At the r2SCAN on r2SCAN+rVV10 geometries level, a surface Zr atom (bonded to 6 O, and to O of the adsorbate; 1.2 Å below the adsorbate-free surface's top heavy atom) beside intact adsorbed SiMe3(OMe) on hydroxyl-covered monoclinic ZrO2(-111) with a bridging OH density of 4.5 × 10¹⁴ cm⁻² (coverage 0.75 × 10¹⁴ cm⁻²) (remark: a bond of the surface opens) shows a Bader charge of Zr (ground state) of 2.68 e and a Bader charge of Zr (with the core hole, counting its charge) of 2.72 e. At the r2SCAN on r2SCAN+rVV10 geometries level, a Zr atom (in C9H17N2Zr; bonded to 2 N and 5 C, and to O of the surface) of the adsorbed product of the step O-H* + ZrCp(NMe2)3 → O-Zr(C5H5)(NMe2)2* + HNMe2 on Ge(100)-(2×1) with every dimer capped by one OH and one H, the OH groups aligned on one side of the row (coverage 0.78 × 10¹⁴ cm⁻²) (remark: the product may have lower forms) shows a Bader charge of Zr (ground state) of 2.34 e, a Bader charge of Zr (with the core hole, counting its charge) of 2.24 e and an adsorbate's gain of Bader electrons with the core hole (which overstates the charge transfer) of 0.29. According to DFT (r2SCAN), a lanthanum–zirconium defect pair (La_{Hf}–Zr_{Hf}) in m-HfO2 (charge -1, atom: Zr with 7 O at 1.97 to 2.26 Å, part of the defect) has a Bader charge of Zr (ground state) of 2.64 e. According to DFT (r2SCAN), a lanthanum–hydrogen defect pair (La_{Hf}–H_{i}) in HfZrO4 (hafnium zirconium oxide) [Pc, monoclinic] (polar orthorhombic phase, Hf and Zr in alternate (001) planes, charge 0, atom: Zr with 7 O at 2.03 to 2.32 Å, 3.8 Å from the defect) has a Bader charge of Zr (ground state) of 2.65 e and a change in the Bader charge of Zr (from the perfect crystal) of -0.02 e. According to DFT (r2SCAN), an aluminum–vacancy defect pair (Al_{Si}–V_{O}) in ZrSiO4 [I4_1/amd, tetragonal] (charge +1, atom: Zr with 7 O at 2.02 to 2.28 Å, 2.3 Å from the defect) has a Bader charge of Zr (ground state) of 2.71 e and a change in the Bader charge of Zr (from the perfect crystal) of -0.04 e.